DFT results

formula & space group & method & reflectivity (450 nm) [%] & reflectivity (550 nm) [%] & reflectivity (633 nm) [%] & reflectivity (650 nm) [%] \\
\hline
Ti$_{2}$CoRh & P4/mmm, tetragonal & r²SCAN & 54 & 48 & 47 & 46 \\
RuRh$_{2}$In$_{4}$ & I4/mmm, tetragonal & r²SCAN & 46 & 56 & 58 & 58 \\
BaCu8Zn4 & I4/mmm & r²SCAN & 58 & 67 & 76 & 76 \\
Cu$_{4}$Al & P2$_{1}$/m, monoclinic & r²SCAN & 54 & 72 & 86 & 87 \\
ordered Ag$_{3}$In$_{0.25}$Al$_{0.75}$ & P4/mmm, tetragonal & r²SCAN & 66 & 80 & 79 & 78 \\
Y2ScSi2 & P4/mbm & r²SCAN & 48 & 46 & 46 & 45 \\
Sr$_{2}$Cu$_{4}$InSn$_{3}$ & P$\bar{4}$m2, tetragonal & r²SCAN & 40 & 55 & 62 & 62 \\
tetragonal Heusler Rh$_{2}$FeSn & - & r²SCAN & 58 & 58 & 52 & 52 \\
Mg2Ir5AlP2 & P4/mbm & r²SCAN & 48 & 55 & 56 & 56 \\
CaNiO$_{3}$ & I4/mcm, tetragonal & r2SCAN+U & 30 & 31 & 35 & 34 \\
Ag$_{5}$Au$_{5}$Zn$_{2}$ & C2/m, monoclinic & r²SCAN & 56 & 86 & 91 & 91 \\
ZrNi$_{4}$Ir & F$\bar{4}$3m, cubic & r²SCAN & 54 & 59 & 57 & 58 \\